Simulation summary

formula & space group & theory & remark & energy of mixing ΔE$_{mix}$ (reference states: Ba$_{2}$TaNbO$_{6}$ and Sr$_{2}$TaNbO$_{6}$, both in space group Fm-3m) [meV per atom] \\
\hline
ordered Ba$_{0.5}$Sr$_{0.5}$Ta$_{0.5}$Nb$_{0.5}$O$_{3}$ & F-43m & HSEsol & doubtful: it includes the strain energy of another functional's geometry & 3.479 \\